Within MACE-MPA-0 (machine-learned potential), rhombohedral Cs2SeN2 (space group R-3m) (remark: doubtful: it relaxed to a cell whose proportions differ from the given one's by over 8%) is found to have a compression modulus of 15 GPa. AgZnVS2O2 (space group C2) was studied in PET-OMAD-S (machine-learned potential), where its polycrystalline shear modulus in the Voigt-Reuss-Hill approximation equals 12.04 GPa, its E_VRH equals 31.79 GPa, its highest Gamma-point phonon wavenumber of the calculated cell equals 805.7 1/cm, its energy relative to the composition-weighted average of AgZnVO4 and AgZnVS4 in their I-4 forms equals -14.30 meV per atom, its Poisson's ratio νH in the Hill approximation equals 0.320 and its polycrystalline longitudinal sound velocity equals 3.313 km/s.